{"compound": "monoclinic GdCd4O(BO3)3", "space_group": "No. 8", "method": "DFT-r2SCAN", "stabilisation energy of spiral magnetic order with respect to the lowest-energy collinear order [meV per magnetic atom]": 0.0, "canting angle from collinear alignment of the spin spiral's closest spins that rotate relative to each other [degrees]": 0.00, "spin rotation per unit length along the spiral propagation direction [° per nm]": 0}
{"compound": "tetragonal Mn2CoPd2", "space_group": "No. 139", "method": "DFT-r2SCAN", "remark": "the magnetic order is undecided", "maximum local magnetic moment [Bohr magnetons]": 3.69, "volume magnetization μ0M [T]": 0.00, "magnitude of the spin polarisation P at the Fermi energy [%]": 0.00, "energy by which FM order is favored over the best competing order [meV per magnetic atom]": -2}
{"compound": "triclinic Co7(CO3)(P2O7)3", "space_group": "No. 2", "method": "r2SCAN+U", "remark": "the magnetic order is undecided", "magnetization M [μB per atom]": 0.08}
{"compound": "(11-20) rhombohedral Bi3RhZrIr3O14 surface", "space_group": "No. 166", "method": "DFT-r2SCAN", "E_surf [J m-2]": 1.23}
{"compound": "tetragonal Li2CuF6", "space_group": "No. 136", "method": "DFT-r2SCAN", "volume [Å³ per atom]": 10.2}
{"compound": "triclinic FeSnSe3", "space_group": "No. 2", "method": "r2SCAN+rVV10", "density [g/cc]": 5.33, "decomposition energy ΔEd (compound minus competing phases) [meV per atom]": 34, "cohesive energy per atom [eV/atom]": 3.69, "Fermi-level density of states [per eV per atom]": 0.14}
{"compound": "monoclinic Ga2SiTe5", "space_group": "No. 12", "method": "r2SCAN+rVV10", "volume [Å³ per atom]": 32.5}
{"compound": "tetragonal Co8Sn", "space_group": "No. 139", "method": "DFT-r2SCAN", "density [g/cc]": 9.19, "decomposition energy ΔEd (compound minus competing phases) [meV per atom]": 96, "cohesive energy per atom [eV/atom]": 4.47, "Fermi-level density of states [per eV per atom]": 0.53}